Computed values

sinoite (disilicon dinitride oxide), zinc-on-silicon substitution (ZnSi), charge 0, spin 1, about C1 symmetry, nucleus: Si with 1 O at 1.61 Å and 3 N at 1.71 to 1.74 Å, 1.74 Å from the atom with the most spin | r2SCAN on HSE06 geometries | Voronoi atomic spin population ρ: -0.001 electrons
O(2×1)/Mo(110) with threefold-hollow adsorption at θ_O = 0.5, N atom (bonded to 2 C and Zr, and to Mo of the surface) of intact adsorbed Zr(NMe2)4, adsorbed at a surface density of 0.89 × 10¹⁴ per cm² | PBEsol ΔSCF on r2SCAN+rVV10 geometries (remark: not checked against measurements; partly dissociated, with a bond stretched by over 18%) | N 1s binding energy shift relative to N bonded to 2 C and Zr in gas-phase Zr(NMe2)4, with the work function of the adsorbate-free surface added: 0.47 eV